At the AM05 level, BaSr3Pd (Pm-3m, #221) shows an E_f of -0.21 eV atom⁻¹.
At the PET-OMat-S (machine-learned potential) level, NiIr3Co4 (C222, #21) shows a transverse sound velocity v_t of the polycrystalline aggregate of 2.880 km s⁻¹ and an elastic Debye temperature θ_D of 412.2 K.
According to r²SCAN, wurtzite GaN (P63mc) (+2.4% uniaxial strain along [11-20]) has a mean transverse normal strain of -0.596 %.
At the SCAN level, Pb2TiS3Se3 (P3m1, #156) (constrained to the Sn2TiS3Se3 lattice) shows a calculated electronic band gap of 0.00 eV.